Ca4Pd3Ag [Im-3m] / DFT-r2SCAN / E_f -0.57 eV per atom
InGa5N6 [R3] / DFT-HSE06 / E_f -0.43 eV per atom